Computed values

1. SnS2 (Pbcn): WC calculated band gap 0.00 eV; vs lab value: SnS2 (berndtite, P-3m1): band gap 2.1 eV